{"compound": "zinc-blende aluminium phosphide", "space_group": "F-43m, no. 216", "system": "-0.8% isotropic strain within the (110) plane", "method": "GFN1-xTB (tight binding)", "V/N [Å3/atom]": 21.3}